DFT results

Task: estimate the HSE06 result for the (Ga_Al–Ca_Al) defect complex in aluminum nitride (charge +1, spin 1, about C1 symmetry, nucleus: N with 3 Al at 1.91 to 1.94 Å and 1 Ca at 2.23 Å, 3.75 Å from the atom with the most spin).
Answer: principal ¹⁴N hyperfine value (smallest in size) -6.61 MHz, principal ¹⁴N hyperfine value (middle in size) -6.64 MHz, principal ¹⁴N hyperfine value (largest in size) 46.9 MHz and core-polarization part of the isotropic ¹⁴N hyperfine coupling -17.7 MHz